First-principles data

low-cristobalite SiO2(101) carrying 4.9 Si-H moieties per nm², tetrakis(ethylmethylamido)hafnium adsorbed, slab cell with a surface area of 1.63 nm² by r²SCAN+rVV10 => shortest distance from the molecule's Hf to the surface's H 3.06 Å, net Bader charge of the adsorbed molecule 0.01 e